Computed values

Crystal & Symmetry & Case & Method & Remark & Result \\
\hline
orthorhombic Sc$_2$GaN$_3$ & #63 & - & PET-OMat-S (machine-learned potential) & - & volume 11.1 Å^3/atom \\
monoclinic BaPtAs$_2$O$_8$ & #12 & - & LDA & doubtful & directionally averaged hole effective mass (harmonic mean) 2.379 mₑ \\
ZnAlBTe4 & I-4 & - & r²SCAN & doubtful & directionally averaged hole effective mass (harmonic mean) 0.539 mₑ \\
orthorhombic Cu$_5$Al & #65 & cell parameters taken from Ni$_5$Al & PBEsol & - & lowest zone-center optical phonon frequency (negative if imaginary) 183.9 cm⁻¹ \\
tetragonal In$_2$GaAsSb$_2$ & #115 & under an applied pressure of 2 GPa & HISS & - & volume 29.2 Å^3/atom \\
rhombohedral Cs$_3$K$_2$AgSb$_2$ & #166 & - & HSE06 & - & volume 42.5 Å^3/atom \\
trigonal ordered Sn$_{0.25}$Si$_{0.75}$ & #156 & biaxially strained by +1.5% in the (0001) plane, cell otherwise fixed & HSE06 & - & theoretical direct band gap 0.525 eV \\
trigonal Au$_2$CrO$_2$ & #164 & -1% (0001) biaxial strain & r²SCAN & without LO-TO splitting & highest Γ-point phonon frequency 581 cm⁻¹ \\
hexagonal ZrLiSi & #187 & - & PBEsol & - & formation energy per atom -0.48 eV per atom \\
MgSnBi2 & I-42d & - & PET-OMat-S (machine-learned potential) & metallic, and in good metals electrons carry most of the heat; the lattice part leaves out scattering by electrons, so may be too high & lowest zone-center optical phonon frequency (negative if imaginary) 16.63 cm⁻¹; average lattice thermal conductivity at 300 K 1.838 W/m-K; κ$_L$ (⊥ c, 300 K) 1.808 W/m-K; lattice thermal conductivity κ$_L$ along c at 300 K 1.898 W/m-K; average κ$_L$ at 300 K (isotopically pure) 1.845 W/m-K \\
tetragonal BaCdCuAs$_2$ & #119 & - & PBEsol & without LO-TO splitting & highest Γ-point phonon frequency 190 cm⁻¹ \\
monoclinic Sc$_2$CuPdAl$_2$ & #12 & - & HSE06 & - & theoretical band gap 0.00 eV \\
trigonal In$_5$GaSe$_3$S$_3$ & #156 & - & rVV10 & - & bulk modulus K 30 GPa \\
orthorhombic CsRbCaBrI$_3$ & #44 & - & HISS & - & theoretical band gap 5.22 eV \\
cubic BaSrLuBiO$_6$ & #216 & - & r²SCAN & doubtful & directionally averaged hole effective mass (harmonic mean) 0.910 mₑ \\
layered hexagonal MgMoN$_2$ & - & - & HSE06 & - & theoretical direct band gap 2.438 eV \\